Q: What does PET-OMat-S (machine-learned potential) give for Hf4Fe4Ir2Rh2Al3In (space group Fmm2, orthorhombic)?
A: The cell volume per atom is 15.0 Å3/atom.

Task: estimate the MACE-MPA-0 (machine-learned potential) result for LaCoBN (space group P4/nmm, tetragonal).
Answer: min. optical phonon freq. at Γ (imag. as negative) 97.99 cm-1